Simulation summary

YMg11Ni [C2/m] by r2SCAN meta-GGA -> reflectance (450 nm) 75 %, reflectance (550 nm) 72 %, reflectance (633 nm) 70 %, reflectance (650 nm) 70 %